amorphous oxide of In and Zn in the atomic ratio 1:1, O atom (bonded to 4 In at 2.13 to 2.34 Å), defect-free, melt-quenched sample 6
functional: HSE06 on r2SCAN geometries
remark: such values missed their lab check; a learned potential made the glass
quadrupole coupling C_Q of ¹⁷O: -3.05 MHz

cubic CeO2, Pb atom occupying a Ce lattice site
functional: HSE06
distance from the Pb atom to its nearest neighbour, O (charge +4): 2.13 Å
displacement of the Pb atom from the lattice site (charge +4): 0.50 Å
distance from the Pb atom to its nearest neighbour, O (charge +3): 2.13 Å
displacement of the Pb atom from the lattice site (charge +3): 0.45 Å
distance from the Pb atom to its nearest neighbour, O (charge +2): 2.14 Å
displacement of the Pb atom from the lattice site (charge +2): 0.36 Å